Computed values

Compound & System & Functional & Remark & Quadrupole coupling C_Q of ⁶⁷Zn [MHz] \\
\hline
am-InGaZnO4 & Zn atom (bonded to 5 O at 2.02 to 2.18 Å), pristine, quenched model 5 & HSE06 on r2SCAN geometries & such values missed their lab check; a learned potential made the glass & 20.9 \\